Calculated properties

At the r²SCAN+rVV10 level, Nb<sub>3</sub>MoSe<sub>2</sub>Te<sub>6</sub> (space group P3m1, No. 156) shows a heat of formation of -0.57 eV per atom.

According to GW (G0W0 from r²SCAN), zinc iodide (space group R-3m, No. 166) has a calculated energy band gap of 3.25 eV. Experiment gives ZnI2 (I41/acd) a band gap of 4.75 eV.

According to r²SCAN, PbTi<sub>3</sub>O<sub>7</sub> (space group P2<sub>1</sub>/m, No. 11) ([010] axis strained by +3%, remaining dimensions unchanged) has an E<sub>strain</sub> of 9.545 meV/atom and a uniaxial stress (tension positive) of 8.422 GPa.

At the WC level, Ta3Ir4Al (space group P4/mmm) (remark: doubtful: it includes the strain energy of another functional's geometry) shows a heat of formation of -0.69 eV per atom.

At the SOGGA level, Ag<sub>7</sub>Ge (space group Fm-3m, No. 225) shows an atomic volume of 16.4 Å^3/atom.

At the WC level, RbIn<sub>3</sub>I<sub>4</sub> (space group Cmmm, No. 65) shows a heat of formation of -0.80 eV per atom.

According to GGA-PBEsol, BaAl<sub>2</sub>ZrO<sub>6</sub> (space group P2<sub>1</sub>/c, No. 14) has a heat of formation of -3.12 eV per atom.

At the GGA-PBEsol level, tetragonal perovskite strontium stannate (6 GPa) shows a strong-absorption onset (α = 10 μm⁻¹) of 3.825 eV, a R(589 nm) of 13.48 %, a refractive index at 589 nm of 2.160, an optical constant k at λ = 589 nm of 0.000, a refractive index at 193 nm of 2.646 and an optical constant k at λ = 193 nm of 0.584.

According to r²SCAN, Ir<sub>3</sub>CuAl<sub>4</sub> (space group P2/m, No. 10) has a unit cell dimension a of 4.289 angstrom, a length of lattice vector b of 2.919 angstrom, a lattice parameter c of 8.807 angstrom, a density ρ of 11.42 g cm⁻³, an average distance from each atom to its closest neighbor of 2.572 angstrom and an interaxial angle β in the conventional cell of 99.42 °.

According to PBEsol+DMFT, CuOF (space group C2/m) (on the lattice of AgOF) has a calculated energy band gap of 0.38 eV.

According to GGA-PBEsol, SrY<sub>2</sub>Se<sub>4</sub> (space group P2/m, No. 10) (remark: without LO-TO splitting) has a highest optical phonon frequency at Γ of 218 cm⁻¹.

At the B3PW91 level, GdSH (space group P4/nmm, No. 129) shows a calculated energy band gap of 0.78 eV.